crystal  space group  case  theory  remark  result  measured
paraelectric thiourea (thiocarbamide)  -  uniaxial ε_[001] = +2.4%, ε⊥ = 0  r2SCAN+D3(BJ)  -  ΔE vs. the undeformed cell 0.448 meV atom⁻¹; longitudinal stress in uniaxial tension (+) or compression (−) 0.601 GPa  -
HfRhIn5  P4/mmm  -  DFT-r2SCAN  -  volume 22 A^3/atom  -
La4SiSbSe2  Imma  -  DFT-r2SCAN  -  volume 31 A^3/atom  -
Hf2S3Se  Pm  -  DFT (LDA)  doubtful: it includes the strain energy of another functional's geometry  formation enthalpy -1.6 eV/atom  -
Cu7Fe  Fm-3m  -  MACE-MPA-0 (machine-learned potential)  not the ground state  volume 12 A^3/atom  -
B19 VPt  Pmma  +1.2% uniaxial strain along [100]  DFT-PBEsol  doubtful: the average over energy may be far from the value at the Fermi level itself, and can even change the other way  DOS within ~0.2 eV of EF 0.987 states/eV per atom  -
VMn3  Pm-3m  -  MS-B86bl  -  calculated VBM–CBM gap 0.0 eV  -
Sc4TeSe5  C2  +1.2% uniaxial deformation along [100]  DFT (LDA)  -  calculated VBM–CBM gap 0.8 eV  -
SbTeSe3  P21/m  at 3 GPa  OFR2  doubtful: the cell's symmetry or starting geometry may have kept it from a lower structure  DOS within ~0.2 eV of EF 0.356 states/eV per atom  -
C22H12N2O2S  P-1  pressurized to 1 GPa  rVV10  without LO-TO splitting  ω_max(Γ) 3187 1/cm  -
GaSnBi2  Fm-3m  -  DFT (LDA)  -  formation enthalpy 0.2 eV/atom  -
YFeC2  P4/nmm  -  DFT-r2SCAN  doubtful  formation enthalpy -0.3 eV/atom  -
BeZnHg3Te5  Pm  -2% biaxial strain in the (001) plane  DFT-HSE06  -  lattice parameter a 7.562 Å; lattice parameter b 4.360 Å; c-axis lattice parameter 18.70 Å; ρ 7.146 g/cm3; average nearest-neighbor distance ⟨dNN⟩ 2.641 Å; shortest Hg nearest-neighbour distance 2.779 Å  -
La3Li2Sn2  Immm  -  DFT-PBEsol  -  formation enthalpy -0.5 eV/atom  -
Sc2Sn2O7  C2/m  -  DFT-r2SCAN  -  electron effective mass m* 0.49 m₀  -
C2H8MgN2O4S2  P2_1/c  -  rVV10  doubtful  harmonic mean of the directional hole effective masses 3.138 m₀  -
lanthanum(III) fluoride (LaF3)  P6_3/mmc  -  revM06  -  calculated Eg (direct) 11.96 eV  LaF3 (P-3c1): band gap = 9.7 eV
Pb3SnTe4  Cmmm  -  DFT-HSE06  -  calculated VBM–CBM gap 0.8 eV  -
TiMnGaC  P-6m2  -  DFT-PBEsol  -  DOS within ~0.2 eV of EF 0.585 states/eV per atom; spin polarization ratio near the Fermi energy -28.88 %; maximum spin magnetic moment on a single atom 1.101 Bohr magnetons; MAE per atom (> 0 for easy axis) -0.034 meV atom⁻¹; MCA energy density (+ easy axis, − easy plane) -0.463 MJ/m³; M_orb for the most magnetic atomic species 0.000 Bohr magnetons  -
Lu2O3  Cmcm  -2% biaxial strain in the (010) plane  PET-MAD-S 1.6+D3(BJ) (machine-learned potential)  -  ΔE vs. the undeformed cell 9.795 meV atom⁻¹; average in-plane stress (σxx + σyy)/2 (tensile > 0) -6.661 GPa  -
AgCuInGaSe4  I-4  biaxially strained by +1% in the (100) plane  DFT-r2SCAN  -  ΔE vs. the undeformed cell 0.875 meV atom⁻¹; average in-plane stress (σxx + σyy)/2 (tensile > 0) 0.594 GPa  -
NaInBiH  P6_3mc  -  DFT (LDA)  -  volume 24 A^3/atom  -
Ba2OsBiO6  R-3  -  DFT-HSE06  -  maximum spin magnetic moment on a single atom 2.222 Bohr magnetons  -
CaMg  Pnma  -  r2SCAN+D4  -  calculated VBM–CBM gap 0.0 eV  -